First-principles data

intermetallic Pd₇In (I4/mmm) | r²SCAN | average volume per atom: 15.4 Å³ per atom